With DFT (r2SCAN), we obtain for HfMgNa2Te4 [P2/m] a bulk modulus B0 of 34 GPa.

Calculations on Al2NiTb [Cmcm] with DFT (r2SCAN) yield a bulk modulus B0 of 97 GPa.